First-principles data

Calculations on gaseous GaF2(OH)⁻ (doublet, anion of: difluoro(hydroxo)gallium) with ωB97X-D3(BJ) yield a Hirshfeld spin population of the OH ligand of 0.10.

With ωB97X-D3(BJ), we obtain for gaseous HfF3(OH)⁻ (doublet, anion of: trifluoro(hydroxo)hafnium) a Hirshfeld spin population of the OH ligand of 0.03.